DFT results

We ran r2SCAN on Au<sub>3</sub>InSc<sub>4</sub> (R-3m) (-1% biaxial strain in the (10-10) plane) and found that its out-of-plane strain ε<sub>⊥</sub> for the (10-10) orientation is 1.008 %.

We ran r2SCAN on GeN<sub>2</sub>Zn (R-3m) (-1% biaxial strain in the (10-10) plane) and found that its out-of-plane strain ε<sub>⊥</sub> for the (10-10) orientation is 0.546 %.

When ordered Cd<sub>0.2</sub>Zn<sub>0.8</sub>S<sub>0.4</sub>Te<sub>0.6</sub> (R3m) (-1.6% biaxial strain in the (10-10) plane) is calculated with HSE06, the out-of-plane strain ε<sub>⊥</sub> for the (10-10) orientation is 1.357 %.

When Ga<sub>2</sub>O<sub>5</sub>Zn<sub>2</sub> (R3m) (+3% biaxial strain in the (10-10) plane) is calculated with HSE06, the out-of-plane strain ε<sub>⊥</sub> for the (10-10) orientation is -3.043 %.